1. gaseous BCl2(iPr-amd), iPr-amd: N,N'-diisopropylacetamidinato: PBE0-D3(BJ) dipole moment of the molecule, μ 6.06 D, ε_HOMO -6.66 eV, theoretical energy difference between the LUMO and the HOMO 6.10 eV, ZPE correction to the electronic energy 662.2 kJ/mol, standard-state entropy at 298 K 536 J/(mol K), harmonic wavenumber of the strongest infrared band 1596 cm⁻¹